Calculations on gaseous VOF2 (name: difluorooxovanadium) with ωB97M-V//ωB97X-D3(BJ) yield a V 3d AO contribution to the excess-electron MO (optimized anion) of 87 %, a F 2p AO contribution to the excess-electron MO (optimized anion) of 10 % and an RMS radius of the excess-electron orbital in the relaxed anion of 1.0 Å.

Calculations on BHF2* dissociation to BHF* + F* at the (110) surface of tungsten with r2SCAN+rVV10//rev-vdW-DF2 (remark: not checked against measurements) yield a reaction energy relative to isolated adsorbed species, without coadsorbate interactions of -0.31 eV.

Calculations on a neutral P atom interacting with a neutral Tl atom in vacuum (projectile: P, target: Tl at rest, energy: lab frame, scattering: classical, potential: repulsive part, state: lowest found) with scalar-relativistic r2SCAN (remark: not checked against measurements) yield a nuclear stopping cross section at 115 eV of 111 eV Å², a nuclear stopping cross section at 345 eV of 208 eV Å², a nuclear stopping cross section at 1152 eV of 374 eV Å² and a nuclear stopping cross section at 3455 eV of 566 eV Å².

With transition-state theory on PBEsol with r2SCAN+rVV10's prefactor, we obtain for a single Mo adatom on the Cu(100) surface whose outermost layer is one-quarter Ge (remark: not checked against measurements; the adatom is metastable, as it's lower once it enters or rearranges the surface; the added element's arrangement is assumed; the prefactor is assumed, and may be tenfold off) a Γex per path for adatom exchange with a surface atom at 25 °C of 7.5e+07 s⁻¹, a Γex per path for adatom exchange with a surface atom at 100 °C of 6.4e+08 s⁻¹, a Γex per path for adatom exchange with a surface atom at 250 °C of 7.3e+09 s⁻¹ and a Γex per path for adatom exchange with a surface atom at 400 °C of 2.8e+10 s⁻¹.